Calculated properties

At the r²SCAN+rVV10 level, Na/Ta co-doped CaTiO3 perovskite (2 Na replacing Ca and 2 Ta replacing Ti per 8 f.u.) (P1, one SQS, σij = 0) (remark: not checked against measurements) shows a normalized projection of the VBM onto O atoms of 0.95, a CBM Ti fraction of 0.84, a CBM Ta fraction of 0.08 and a CBM O fraction of 0.06.